Calculated properties

LDA run on Rh₂ZnGa [#123] finished: formation energy per atom = -0.62 eV/atom
r²SCAN run on Ag4Zn2InGa [Cmmm] finished: formation energy per atom = 0.03 eV/atom
GGA-PBEsol run on Ba₈SiGe₃O₁₆ [#6] finished: formation energy per atom = -2.69 eV/atom
vdW-DF3-opt2 run on RhAlCl6 [C2] (remark: doubtful: it includes the strain energy of another functional's geometry) finished: formation energy per atom = -1.30 eV/atom
LAK run on AgNi2Ga [P4/mmm] (remark: doubtful: it includes the strain energy of another functional's geometry) finished: formation energy per atom = 0.07 eV/atom
r²SCAN run on SnPbSi₂CGe₃ [#8] finished: formation energy per atom = 0.35 eV/atom
optB88-vdW run on K₂LuGaO₄ [#10] finished: formation energy per atom = -2.58 eV/atom
vdW-DF3-opt2 run on Rh₂PtCu₂Al₃ [#35] finished: formation energy per atom = -0.56 eV/atom
AM05 run on TiHf₂V [#216] finished: formation energy per atom = 0.24 eV/atom
GGA-PBEsol run on PtNi₃O₆ [#146] finished: formation energy per atom = -0.73 eV/atom
WC run on Cs₃NaMoWO₈ [#156] (remark: doubtful: it includes the strain energy of another functional's geometry) finished: formation energy per atom = -2.18 eV/atom
GGA-PBEsol run on IrIn₂ [#12] finished: formation energy per atom = -0.11 eV/atom
MACE-MPA-0 (machine-learned potential) run on RbCd₄P₂Sb [#166] finished: formation energy per atom = -0.19 eV/atom
HSE run on BeTe [P42/mnm] (remark: doubtful: it includes the strain energy of another functional's geometry) finished: formation energy per atom = -0.42 eV/atom
GGA-PBEsol run on GeSSe [Cc] finished: formation energy per atom = -0.28 eV/atom
SevenNet-l3i5 (machine-learned potential) run on OsPt4 [I4/m] finished: formation energy per atom = 0.00 eV/atom
GGA-PBEsol run on Ga₅N₂PSbAs [#8] finished: formation energy per atom = -0.13 eV/atom
MS-PBEl run on PdPt2Te3Se3 [R3] (remark: doubtful: it includes the strain energy of another functional's geometry) finished: formation energy per atom = -0.36 eV/atom
SCAN+rVV10 run on SrZnO2 [P3121] finished: formation energy per atom = -2.37 eV/atom
PET-MAD-S 1.6 (machine-learned potential) run on In₅N₂As₃ [#44] finished: formation energy per atom = -0.15 eV/atom
LAK run on VRe [#221] finished: formation energy per atom = -0.50 eV/atom
GGA-PBEsol run on CSi₉ [#44] finished: formation energy per atom = 0.10 eV/atom
SCAN+rVV10 run on BaAgBiSeS2 [Pm] (remark: doubtful: it includes the strain energy of another functional's geometry) finished: formation energy per atom = -0.99 eV/atom
N12 run on Cd2HgSSe2 [P3m1] finished: formation energy per atom = -0.40 eV/atom